Calculated properties

formula & system & method & result \\
\hline
gaseous CHFCl2 & name: dichlorofluoromethane & ωB97X-D3(BJ) & zero-point energy 0.598 eV; lowest harmonic wavenumber 283 cm-1; highest harmonic wavenumber 3180 cm-1 \\
gaseous HfF & name: hafnium monofluoride & ωB97X-D3(BJ) & zero-point energy 0.041 eV; harmonic wavenumber 661 cm-1 \\
gaseous SnCl3(OPh)⁻ & doublet, anion of: trichloro(phenoxo)tin & ωB97X-D3(BJ) & zero-point energy 2.655 eV \\
gaseous BaS⁻ & doublet, anion of: barium monosulfide & ωB97X-D3(BJ) & zero-point energy 0.023 eV; harmonic wavenumber 378 cm-1 \\
gaseous PH2(tBu)⁺ & doublet, cation of: (tert-butyl)phosphine & ωB97X-D3(BJ) & zero-point energy 3.802 eV \\
gaseous AgCl⁻ & doublet, anion of: silver monochloride & ωB97X-D3(BJ) & zero-point energy 0.014 eV; harmonic wavenumber 223 cm-1 \\
gaseous AuMe(N2)⁻ & doublet, anion of: (dinitrogen)(methyl)gold & ωB97X-D3(BJ) & zero-point energy 1.123 eV; lowest harmonic wavenumber 51 cm-1; highest harmonic wavenumber 3063 cm-1 \\
gaseous MoHCl2 & name: dichlorohydridomolybdenum & ωB97X-D3(BJ) & zero-point energy 0.222 eV \\